DFT results

According to DFT-PBE, Ba2HfMnO6 (space group P4/mmm) (remark: not the ground state) has an E_form of -2.74 eV atom⁻¹.